DFT results

With HSE06, we obtain for Zr2CuGe4 in Cmcm (r2SCAN structure, axes c < a < b) a mean Fermi velocity of 6.92 ×10⁵ m/s.
With HSE06, we obtain for LuPt2B in P6222 (r2SCAN structure) a mean Fermi velocity of 3.81 ×10⁵ m/s.
Calculations on CaPtAl in Pnma (r2SCAN structure, axes b < a < c) with HSE06 yield a mean Fermi velocity of 6.79 ×10⁵ m/s.
Calculations on Mg₂Cu in Fddd (r2SCAN structure, axes a < b < c) with HSE06 yield a mean Fermi velocity of 10.8 ×10⁵ m/s.
Calculations on ScNiSn in Pnma (r2SCAN structure, axes b < a < c) with r2SCAN yield a mean Fermi velocity of 4.73 ×10⁵ m/s.
Calculations on LiMg2Ga in Fm-3m (r2SCAN structure) with LAK yield a mean Fermi velocity of 7.53 ×10⁵ m/s.
Calculations on TaRuSi in Ima2 (r2SCAN structure, axes c < a < b) with LAK yield a mean Fermi velocity of 2.19 ×10⁵ m/s.
With LAK, we obtain for LiSn in P2/m (r2SCAN structure, axes b < a < c) a mean Fermi velocity of 12.1 ×10⁵ m/s.